First-principles data

r2SCAN+D3(BJ) gives Hf3TiSe6Te2 (P2/m) a lattice constant a of 6.507 Å, a unit-cell parameter b of 3.739 Å and a length of lattice vector c of 12.72 Å.

r2SCAN+rVV10 gives SrCoSeO6 (11-20) (P312) (9.7 Å thin film) (remark: doubtful: it includes the strain energy of another functional's geometry) a surface energy σ of 0.89 J m-2.

r2SCAN predicts that intermetallic Fe2IrCo5 (I4/mmm) has a density of electronic states g(E) within roughly 0.4 eV on either side of the Fermi level of 0.676 states/eV per atom, a spin polarization near the Fermi level of -62.77 % and a maximum spin magnetic moment on a single atom of 3.007 Bohr magnetons.

PET-OMat-S (machine-learned potential) gives Cu substituting for Ni (5-fold site) in Y2CoNi3As4 (C222) (1 in 9) a substitution energy E_sub of 0.86 eV.

HISS predicts that a neutral Cl-site vacancy (VCl) in a sheet of CaO4Cl2 (28 atoms per supercell) (remark: doubtful) has a calculated maximum gap around the Fermi energy of 4.007 eV.

PBEsol gives the (11-20) surface of CsRbZn2P2 (P-3m1) (8.1 Å film) an electron affinity χ of 2.02 eV.

PBEsol+D3(BJ) predicts that InAlGa2P2Sb2 (P1) has a directionally averaged hole effective mass (harmonic mean) of 0.144 m₀.

r2SCAN+rVV10 gives the (100) surface plane of mercury zinc sulfide Hg2Zn3S5 (Imm2) (5.9 Å thin film) an electron affinity χ of 4.13 eV.

vdW-DF3-opt2 predicts that the (100) surface plane of cadmium mercury zinc telluride CdHg2Zn2Te5 (I-4m2) (8.9 Å thin film) has an electron affinity χ of 4.31 eV.

r2SCAN+D3(BJ) gives an isolated sheet of niobium sulfide Nb3S4 (P-3m1) (layer count 2) a mean distance to the closest neighbouring atom of 2.484 Å, a thickness excluding van der Waals radii of 22.43 Å and an average layer-to-layer distance of 12.68 Å.

PBEsol predicts that intermetallic LaPdZn11 (P-1) has a lattice constant a of 5.043 Å, a unit-cell parameter b of 6.798 Å and a length of lattice vector c of 6.800 Å.

HSE06 predicts that Cr at the vanadium position (Cr_V) in calcium vanadium oxide CaV2O6 (C2/m) (8.33% Cr substitution) has a calculated HOMO-LUMO gap of 3.308 eV, a total magnetization of the cell of 1 Bohr magnetons and a maximum spin magnetic moment on a single atom of 0.854 Bohr magnetons.

HSE06 gives S at the P position (SP) in B1 InP (site fraction 1/16) a substitution energy E_sub of -1.63 eV.

PBEsol predicts that the tantalum vanadium oxide Ta2VO6 (C2/m) has a bulk modulus B0 of 119 GPa.

LDA predicts that Sc at the Mg position (ScMg) (4-fold site) in Mg2SiO4 (Cmc21) (site fraction 1/12) (remark: doubtful: the moment doesn't fit the electron count, so bands are partly filled on this k-mesh) has a total magnetization of the cell of 0.808 Bohr magnetons and a maximum spin magnetic moment on a single atom of 0.560 Bohr magnetons.

optB88-vdW gives P at the Sb position (PSb) (site 2 of 3) in Al2AsSb (Cm) (site fraction 1/8) a density of electronic states g(E) within roughly 0.4 eV on either side of the Fermi level of 0.295 states/eV per atom.